{"formula": "4H-Ge", "case": "+3.38% shear strain between [1-100] and [0001]", "xc": "Tersoff (force field)", "softest optical mode frequency at q = 0 (negative if unstable) [cm⁻¹]": 74.06}